{"formula": "Zn10S6TeSe3", "sg": "P1", "xc": "PBE", "remark": "doubtful: it includes the strain energy of another functional's geometry", "formation energy referenced to the C2 phases of Zn5S3Se2 and Zn5S3Te2 [meV per atom]": 3.051}
{"formula": "Zn5S3TeSe", "sg": "P1, no. 1", "xc": "PBEsol", "formation energy referenced to the C2 phases of Zn5S3Se2 and Zn5S3Te2 [meV per atom]": 3.615}